First-principles data

| Formula | Space group | Case | Theory | Mean Fermi velocity vF [×10⁵ m/s] |
|---|---|---|---|---|
| Nb7B6C3 | Cmmm | r2SCAN structure, axes a < c < b | GGA-PBEsol | 4.92 |
| In7Pt3 | Im-3m | crystal structure from r2SCAN | GGA-PBEsol | 8.95 |
| SrCu2Si2 | I4/mmm | r2SCAN structure | LAK | 8.55 |
| Cu2La | P6/mmm | crystal structure from r2SCAN | r2SCAN + spin-orbit coupling | 6.34 |